DFT results

According to ωB97M-V//ωB97X-D3(BJ), an intermediate minimum on the potential energy surface for the gas-phase ligand exchange InF₃ + AlCl₃ → InClF₂ + AlCl₂F (singlet, with both the old and the new bonds) (remark: not checked against measurements) has an enthalpy at 298 K relative to the separated reactants of -209.2 kJ/mol. According to PW6B95-D3(BJ)//ωB97X-D3(BJ), an intermediate minimum on the potential energy surface for the gas-phase ligand exchange Ga(C₂H₅)₃ + BH₃ → GaH(C₂H₅)₂ + BH₂CH₂CH₃ (singlet, with both the old and the new bonds) (remark: not checked against measurements) has an enthalpy at 298 K relative to the separated reactants of -127.8 kJ/mol. According to PBE0-D3(BJ)//ωB97X-D3(BJ), the product complex of the gas-phase reaction WF6 + Si(NH2)3 → WF5 + SiF(NH2)3 (doublet; second reactant: a molecular model of a K centre, which is a threefold Si with an unpaired electron; surface modeled: silicon nitride) (remark: not checked against measurements; strong spin-orbit coupling is left out) has an enthalpy at 298 K relative to the separated reactants of -318.3 kJ/mol. According to ωB97M-V//ωB97X-D3(BJ), the product complex of the gas-phase silylation MoO2(acac)2 + SiH4 → MoO2(SiH3)(acac) + Hacac (singlet; Hacac: acetylacetone (enol), acac: acetylacetonate) (remark: not checked against measurements) has an enthalpy at 298 K relative to the separated reactants of 42.4 kJ/mol.